DFT results

PBEsol on rescaled r2SCAN geometries run on molybdenum disilicide [I4/mmm, tetragonal], freestanding 1.17-nm-thick (001)-oriented thin film, 9 atomic planes, both sides ending in Si 1.29 Å above the adjacent Mo plane as cut, ordered N overlayer adsorbed on the upper side at 9.7 atoms nm⁻², current in the [010] direction at 300 K (remark: not checked against measurements) finished: width-normalized ballistic conductance = 5.33 G₀/nm, ballistic conductance per unit cross-sectional area = 0.353 ×10¹⁵ S/m², ratio of ballistic conductance per cross-sectional area to that of the bulk = 3.00, fraction of bulk conductivity at the same constant scattering time = 1.81, fraction of the adsorbate-free film's ballistic conductance along the same lattice direction = 1.40
PBEsol + non-self-consistent spin-orbit coupling on rescaled r2SCAN geometries run on osmium [P6_3/mmc, hexagonal], freestanding 1.08-nm-thick (0001)-oriented thin film, 5 atomic layers thick, top surface covered by an ordered fluorine overlayer at 7.7 atoms nm⁻², T = 300 K, current ∥ [1-100] (remark: not checked against measurements) finished: G_ball/W (ΔE_F = -0.2 eV) = 15.8 G₀/nm, G_ball/W (ΔE_F = -0.1 eV) = 16.9 G₀/nm, G_ball/W (ΔE_F = +0.1 eV) = 17.6 G₀/nm, G_ball/W (ΔE_F = +0.2 eV) = 18.3 G₀/nm
RPBE on rescaled r2SCAN geometries run on niobium phosphide [I4_1md, tetragonal], freestanding 1.09-nm-thick (112)-oriented thin film, [11-1] transport at 300 K, asymmetrically terminated film of 10 atomic planes, Nb-terminated top side decorated with ordered H adatoms at an areal density of 3.4 nm⁻² (remark: not checked against measurements; functionals differ widely on its moments) finished: G_ball/W (ΔE_F = -0.2 eV) = 1.94 G₀/nm, G_ball/W (ΔE_F = -0.1 eV) = 1.79 G₀/nm, G_ball/W (ΔE_F = +0.1 eV) = 2.97 G₀/nm, G_ball/W (ΔE_F = +0.2 eV) = 2.77 G₀/nm
PBEsol on rescaled r2SCAN geometries run on purple plague [Fm-3m, cubic], freestanding 0.64-nm-thick (110)-oriented thin film, 3-atomic-layer film with current flowing along [001] at 300 K (remark: not checked against measurements) finished: width-normalized ballistic conductance = 6.37 G₀/nm, ballistic conductance per unit cross-sectional area = 0.776 ×10¹⁵ S/m², ratio of ballistic conductance per cross-sectional area to that of the bulk = 1.04, fraction of bulk conductivity at the same constant scattering time = 0.817
PBEsol on rescaled r2SCAN geometries run on CoSi [P213], free-standing 0.62 nm thick (110) film, 12 atomic layers, both faces Si-terminated and cut 0.58 Å above the next Co/Si layer, with 3.7 N atoms/nm² adsorbed in an ordered layer on the top face, 300 K, current along [1-10] (remark: not checked against measurements; functionals differ widely on its moments) finished: width-normalized ballistic conductance = 3.08 G₀/nm, ballistic conductance per unit cross-sectional area = 0.385 ×10¹⁵ S/m², ratio of ballistic conductance per cross-sectional area to that of the bulk = 5.06, fraction of bulk conductivity at the same constant scattering time = 4.65, majority-spin fraction of the ballistic conductance = 58 %, fraction of the adsorbate-free film's ballistic conductance along the same lattice direction = 0.978
PBEsol + non-self-consistent spin-orbit coupling on rescaled r2SCAN geometries run on tungsten carbide [P-6m2, hexagonal], freestanding 1.28-nm-thick (0001)-oriented thin film, 9-atomic-layer slab, W termination on both surfaces, ordered N overlayer adsorbed on the upper one at a coverage of 6.8 atoms/nm², 300 K, current ∥ [11-20] (remark: not checked against measurements) finished: width-normalized ballistic conductance = 7.66 G₀/nm, ballistic conductance per unit cross-sectional area = 0.466 ×10¹⁵ S/m², ratio of ballistic conductance per cross-sectional area to that of the bulk = 1.56, fraction of bulk conductivity at the same constant scattering time = 1.35, fraction of the adsorbate-free film's ballistic conductance along the same lattice direction = 1.09
RPBE on rescaled r2SCAN geometries run on platinum silicide [Pnma, orthorhombic], freestanding 1.79-nm-thick (001)-oriented thin film, 24 atomic layers thick, terminated on each side by Si 0.66 Å above the next Pt plane before relaxation, current in the [100] direction at 300 K (remark: not checked against measurements) finished: G_ball/W (ΔE_F = -0.2 eV) = 8.64 G₀/nm, G_ball/W (ΔE_F = -0.1 eV) = 8.41 G₀/nm, G_ball/W (ΔE_F = +0.1 eV) = 7.91 G₀/nm, G_ball/W (ΔE_F = +0.2 eV) = 8.43 G₀/nm
PBEsol on rescaled r2SCAN geometries run on hafnium nitride [Fm-3m, cubic], freestanding 0.65-nm-thick (111)-oriented thin film, 5 atomic layers, Hf-terminated on both sides, T = 300 K, transport along [1-21] (remark: not checked against measurements) finished: G_ball/W (ΔE_F = -0.2 eV) = 9.48 G₀/nm, G_ball/W (ΔE_F = -0.1 eV) = 8.61 G₀/nm, G_ball/W (ΔE_F = +0.1 eV) = 7.87 G₀/nm, G_ball/W (ΔE_F = +0.2 eV) = 7.01 G₀/nm